Simulation summary

delafossite CuYO2 (space group #166) | WC | calculated minimum direct energy gap: 2.658 eV